Simulation summary

HSE06 ΔSCF on r²SCAN+rVV10 geometries run on (101) face of alpha-cristobalite SiO2 carrying 4.9 hydroxyls per square nanometre as single silanols, N atom (in C5H9N2, which has no bond to the surface; bonded to 3 C; one of 2 alike) of reacted 1,3-dimethylimidazol-2-ylidene (turned into C5H9N2 (with H from the slab, with no bond to the surface)), adsorbate coverage of 0.61 per nm² (remark: its lab check passed, but had no case like this; other products may be lower) finished: N 1s XPS binding energy referred to the vacuum level of the surface before adsorption and calibrated to a single measured peak = 407.79 eV
HSE06 ΔSCF on r²SCAN+rVV10 geometries run on β-Si3N4 (0001) with surface densities of 6.0 nm⁻² for NH2 and 6.0 nm⁻² for NH, surface N atom (bonded to 2 H and Si, and to Hf of the adsorbate; donating 2 H bonds to N; level with the adsorbate-free surface's top heavy atom) beside intact adsorbed HfBr4, adsorbate coverage of 0.67 per nm² (remark: its lab check passed, but had no case like this) finished: N 1s XPS binding energy referred to the vacuum level of the surface before adsorption and calibrated to a single measured peak = 402.88 eV, ΔE_B(N 1s) relative to the substrate line = 2.44 eV
RPBE ΔSCF on r²SCAN+rVV10 geometries run on bare (0001)-oriented ruthenium surface, N atom (in C6H18HfN3; bonded to 2 C and Hf, and to Ru of the surface; one of 2 alike) of the adsorbed product of the step Hf(NMe2)4 → Hf(NMe2)3* + NMe2*, adsorbate coverage of 0.99 per nm² (remark: its lab check passed, but had no case like this; the product may have lower forms) finished: BE(N 1s) relative to the Fermi edge with single-line experimental calibration = 398.62 eV
HSE06 ΔSCF on r²SCAN+rVV10 geometries run on hydroxylated monoclinic HfO2(-111) surface (2.3 terminal OH/nm², 2.3 bridging OH/nm²), N atom (bonded to H, N and C; donating an H bond to O) of intact adsorbed benzotriazole, adsorbate coverage of 0.76 per nm² (remark: its lab check passed, but had no case like this) finished: N 1s XPS binding energy referred to the vacuum level of the surface before adsorption and calibrated to a single measured peak = 405.94 eV
PBEsol ΔSCF on r²SCAN+rVV10 geometries run on TiN(100) (clean surface), N atom (bonded to 2 C and Hf, and to Ti of the surface; N-C 1.47 Å, N-Hf 2.16 Å, N-surface Ti 2.29 Å) of intact adsorbed HfCp(NMe2)3, adsorbate coverage of 0.86 per nm² (remark: its lab check passed, but had no case like this; the hole is probably overscreened in this small cell) finished: BE(N 1s) relative to the Fermi edge with single-line experimental calibration = 399.57 eV, ΔE_B(N 1s) relative to the substrate line = 2.13 eV